| formula | system | method | remark | result |
|---|---|---|---|---|
| gaseous IrH(hfac)(NH2)(CO) | hfac: hexafluoroacetylacetonate | ωB97X-D3(BJ) | a species has a lower, rearranged form | electric dipole moment 1.32 D |
| gaseous SnCl3(NCO) | name: trichloro(isocyanato)tin | ωB97M-V without VV10//ωB97X-D3(BJ) | - | electric dipole moment 0.91 D |
| gaseous Nb(NEt2) | name: (diethylamido)niobium | ωB97M-V without VV10//ωB97X-D3(BJ) | - | electric dipole moment 0.37 D |
| gaseous TiCl4(OMe2) | name: tetrachloro(dimethyl ether)titanium | ωB97M-V without VV10//ωB97X-D3(BJ) | - | electric dipole moment 4.82 D |
| an isolated pair of neutral Se and Sr atoms | lowest electronic state found, positive if the Sr end is positive | scalar-relativistic r2SCAN | - | dipole moment μ at an interatomic distance of 1.3 Å 0.99 D; dipole moment μ at an interatomic distance of 1.4 Å -0.14 D; dipole moment μ at an interatomic distance of 1.5 Å -0.18 D; dipole moment μ at an interatomic distance of 1.6 Å 0.95 D; dipole moment μ at an interatomic distance of 1.8 Å 3.97 D; dipole moment μ at an interatomic distance of 2 Å 6.57 D |
| gaseous HfF4(PH3) | - | PBE0-D3(BJ) | - | molecular dipole moment 4.41 D; HOMO level -9.24 eV; theoretical energy difference between the LUMO and the HOMO 8.52 eV; E_ZPE 90.2 kJ/mol; standard-state entropy at 298 K 414 J/(mol K); harmonic wavenumber of the most intense infrared absorption 632 cm-1 |
| gaseous C6H5NHSiH2OSiH2OSiH2OH | - | ωB97X-D3(BJ) | - | electric dipole moment 2.13 D |
| gaseous Si(CH3)(OSiH3)2(OSi(OCH3)2(CH2CH2CH3)) | - | ωB97X-D3(BJ) | - | electric dipole moment 1.49 D |
| gaseous Ir(HCOO)(CO)4 | - | ωB97X-D3(BJ) | - | electric dipole moment 2.79 D |
| gaseous TeF2 | name: tellurium difluoride | ωB97M-V without VV10//ωB97X-D3(BJ) | - | electric dipole moment 2.77 D |
| gaseous PMe2(iPr) | name: isopropyldimethylphosphine | ωB97M-V without VV10//ωB97X-D3(BJ) | - | electric dipole moment 1.26 D |
| isolated Si⁰–Br⁰ atom pair | lowest electronic state found, positive if the Br end is positive | scalar-relativistic r2SCAN | - | dipole moment μ at an interatomic distance of 1.1 Å 3.48 D; dipole moment μ at an interatomic distance of 1.2 Å 3.34 D; dipole moment μ at an interatomic distance of 1.3 Å 3.19 D; dipole moment μ at an interatomic distance of 1.4 Å 3.01 D; dipole moment μ at an interatomic distance of 1.5 Å 2.77 D; dipole moment μ at an interatomic distance of 1.6 Å 2.47 D |
| an isolated pair of neutral O and I atoms | lowest electronic state found, positive if the I end is positive | scalar-relativistic r2SCAN | - | dipole moment μ at an interatomic distance of 1.8 Å 2.27 D |
| gaseous FeBr2 | name: iron dibromide | ωB97M-V without VV10//ωB97X-D3(BJ) | - | electric dipole moment 0.00 D |
| isolated Mo⁰–Xe⁰ atom pair | lowest electronic state found, positive if the Xe end is positive | scalar-relativistic r2SCAN | - | dipole moment μ at an interatomic distance of 1.4 Å 0.02 D; dipole moment μ at an interatomic distance of 1.5 Å -0.59 D; dipole moment μ at an interatomic distance of 1.6 Å -0.64 D; dipole moment μ at an interatomic distance of 1.8 Å -0.43 D; dipole moment μ at an interatomic distance of 2 Å 0.02 D; dipole moment μ at an interatomic distance of 2.2 Å 3.81 D |
| gaseous RhCl(PF3) | - | ωB97X-D3(BJ) | - | electric dipole moment 4.16 D |
| gaseous CH3NCHC(CH2)OH | - | PBE0-D3(BJ) | - | μ 2.55 D; HOMO energy -6.78 eV; theoretical ε_LUMO − ε_HOMO 5.52 eV; ZPVE 282.3 kJ/mol; Sm° (T = 298 K) 329 J/(mol K) |
| gaseous Mo(NtBu)2H | name: bis(tert-butylimido)hydridomolybdenum | ωB97M-V without VV10//ωB97X-D3(BJ) | - | electric dipole moment 1.40 D |
| isolated Na⁰–K⁰ atom pair | lowest electronic state found, positive if the K end is positive | scalar-relativistic r2SCAN | - | dipole moment μ at an interatomic distance of 0.9 Å 2.79 D; dipole moment μ at an interatomic distance of 1 Å 2.53 D; dipole moment μ at an interatomic distance of 1.1 Å 2.49 D; dipole moment μ at an interatomic distance of 1.2 Å 2.52 D; dipole moment μ at an interatomic distance of 1.3 Å 2.55 D; dipole moment μ at an interatomic distance of 1.4 Å 2.54 D |
| isolated C⁰–Ru⁰ atom pair | lowest electronic state found, positive if the Ru end is positive | scalar-relativistic r2SCAN | - | dipole moment μ at an interatomic distance of 0.45 Å -1.84 D; dipole moment μ at an interatomic distance of 0.5 Å -2.52 D; dipole moment μ at an interatomic distance of 0.6 Å -3.01 D; dipole moment μ at an interatomic distance of 0.7 Å -2.89 D; dipole moment μ at an interatomic distance of 0.8 Å 1.32 D; dipole moment μ at an interatomic distance of 0.9 Å 1.93 D |
| gaseous GeCl(OH) | name: chloro(hydroxo)germanium | ωB97M-V without VV10//ωB97X-D3(BJ) | - | electric dipole moment 0.98 D |
| gaseous ZrC20H40O5, the monomer of Zr2(thd)2(OiPr)6 | from the crystal with space group P-1, 1 formula unit per primitive cell, an ordered model of a disordered crystal | rev-vdW-DF2 | - | electric dipole moment 3.84 D |
| isolated Nb⁰–Ag⁰ atom pair | lowest electronic state found, positive if the Ag end is positive | scalar-relativistic r2SCAN | - | dipole moment μ at an interatomic distance of 0.7 Å -4.43 D; dipole moment μ at an interatomic distance of 0.8 Å -3.97 D; dipole moment μ at an interatomic distance of 0.9 Å -4.30 D; dipole moment μ at an interatomic distance of 1 Å -4.74 D; dipole moment μ at an interatomic distance of 1.1 Å -5.07 D; dipole moment μ at an interatomic distance of 1.2 Å -5.24 D |
| gaseous ZnMe2(NMe3) | name: dimethyl(trimethylamine)zinc | ωB97M-V without VV10//ωB97X-D3(BJ) | - | electric dipole moment 3.60 D |